DFT results

Formula, Symmetry, System, Method, Remark, Principal ¹³C hyperfine coupling constant of smallest magnitude [MHz], Principal ¹³C hyperfine coupling constant of intermediate magnitude [MHz], Principal ¹³C hyperfine coupling constant of largest magnitude [MHz], Core-polarization contribution to the ¹³C isotropic hyperfine coupling constant [MHz]
alpha-Al2O3, R-3c, "C on O's site next to Y on Al's site, charge 0, spin 1, about C1 symmetry, nucleus: C with 3 Al at 1.93 to 2.10 Å and 1 Y at 2.35 Å, part of the defect and with the most spin", DFT-HSE06, -, -41.3, 59.8, 67.4, -78.5
4H-SiC, -, "Pd atom occupying a Si lattice site (PdSi), 4H polytype, charge 0, spin 1, on the hexagonal site of Si, about Cs symmetry, nucleus: C with 3 Si at 1.84 to 1.85 Å and 1 Pd at 2.10 Å, 2.1 Å from the atom with the most spin", DFT-HSE06, the ground state is unsure, 14.5, 17.3, 58.5, -17.1
C, Fd-3m, "Mg on C's site next to S on C's site, charge +1, spin 1/2, about C3v symmetry, nucleus: C with 4 C at 1.50 to 1.60 Å and 1 Mg at 1.95 Å, 1.59 Å from the atom with the most spin, mean of 3 alike", DFT-HSE06, -, 3.59, -4.87, -5.61, -2.50